First-principles data

## corundum (aluminum oxide), Al-site Y next to O-site C, charge -1, spin 1/2, about C1 symmetry, nucleus: O with 4 Al at 1.85 to 2.04 Å, 2.66 Å from the atom with the most spin
HSE06 results
isotropic ¹⁷O HFCC: -20.7 MHz
¹⁷O anisotropic HFCC A_aniso (A∥ = A_iso + 2A_aniso): -5.88 MHz
CQ(¹⁷O): 2.92 MHz
electric field gradient asymmetry parameter: 0.47
Voronoi spin population of the atom: 0.037 electrons
s-orbital spin population in the atom's PAW sphere: 0.002 electrons

## In-Zn-O in the amorphous phase (In:Zn at. ratio 1:1), O atom (bonded to 2 In and 1 Zn; 3.63 Å from the defect) at an O vacancy holding one H (charge +1; as H on metal; the missing O was bonded to 3 In; nearest metals In at 1.9 Å, In at 2.3 Å, In at 2.6 Å, Zn at 3.3 Å and Zn at 3.3 Å)
LAK on r²SCAN geometries results
remark: such values missed their lab check; a learned potential made the glass; includes a lasting rearrangement of the glass
¹⁷O quadrupolar coupling constant C_Q: 3.40 MHz

## amorphous In-Ga-Zn oxide (In:Ga:Zn = 5:1:6), O atom (bonded to 1 In, 1 Ga and 2 Zn; 2.57 Å from the defect) at an O vacancy with one H 2.7 Å away (charge -1; as H on metal; the missing O was bonded to 2 In and 2 Zn; the metals nearest to the vacant site are In at 1.7 Å, Zn at 1.9 Å, In at 2.0 Å, Zn at 2.7 Å and Ga at 3.6 Å)
r2SCAN results
remark: not checked against measurements; a learned potential made the glass; it may ionize in a larger cell; metals trap two of the electrons, and in HSE06 such forms are almost never as stable as charge +1; without the cell's charged background, about 0.2 eV higher per unit of positive charge; with the core hole its sign may differ
O 1s binding energy shift in the initial-state approximation, relative to the O mean in the pristine film: 0.47 eV
change in the atom's initial-state O 1s binding energy on introducing the defect: -0.03 eV

## w-aluminum nitride, Al-site Tc, charge -2, spin 2, about Cs symmetry, nucleus: Al with 4 N at 1.82 to 1.91 Å, 3.01 Å from the atom with the most spin, mean of 2 alike
DD-PBE0 on HSE06 geometries results
quadrupole coupling constant CQ(²⁷Al): -5.78 MHz
Voronoi spin population of the atom: 0.026 electrons

## reaction Rh(MeCp)(chd)* → Rh(chd)* + (MeCp)* on Rh(111) precovered with 7.6 O per nm², 1.57 nm² cell, chd: 1,3-cyclohexadiene
harmonic transition-state theory on optB88-vdW//rev-vdW-DF2 results
remark: the same calculation in rev-vdW-DF2 missed its lab check on clean surfaces' barriers; the layer has a lower arrangement that the search missed; the search may have missed a lower arrangement of the layer; any barrier to entering the layer is left out; may be too fast, as any rise to the separated fragments isn't counted
decadic logarithm of the reactive sticking coefficient at 300 °C in the absence of blocking by the layer: -0.5

## monoclinic zirconium dioxide [P21/c, No. 14], Zr-site Nb next to Zr-site Ge, charge 0, spin 1/2, about C1 symmetry, nucleus: O with 3 Zr at 2.09 to 2.17 Å, 2.54 Å from the atom with the most spin
HSE06 results
remark: this charge is never the stable one
local p-channel spin population (PAW-sphere projection): 0.026 electrons

## monoclinic HfO2 (-111) slab, initially bare and then modified by exchanging O for 2 F (5.3 per nm²), recoil ejection of HfF4 from the surface, kick along the outward normal to the group HfF4 as a whole with ligands that it shared with its neighbours, which has 3 Hf-O, 1 Hf-F and 4 F-Hf bonds to the surface and whose Hf lies 1.86 Å below the highest atom, 1.31 nm² cell at 0 K, one trajectory after a recoil of 15.76 eV, the departing fragment being the kicked atoms with any ligands that hung on them, less any that have broken away
r²SCAN molecular dynamics results
remark: may be off, as the trajectory didn't conserve energy well
KE_⊥ of the departing fragment at 153.32 fs: 2.90 eV
KE_⊥ of the departing fragment at 189.13 fs: 2.23 eV
KE_⊥ of the departing fragment at 228.13 fs: 1.73 eV
KE_⊥ of the departing fragment at 272.27 fs: 1.52 eV

## the reaction CH3N* → CH3* + N* on Al/Cu-terminated θ-CuAl2(101)
rev-vdW-DF2 results
remark: not checked against measurements; the surface itself rearranges
ΔrE for separately adsorbed species: -0.41 eV